DFT results

PET-MAD-S 1.6 (machine-learned potential) predicts that SeTeZn₂ in P4̄m2, No. 115 has a ΔE_mix vs. F4̄3m ZnTe and F4̄3m ZnSe of 21.78 meV/atom.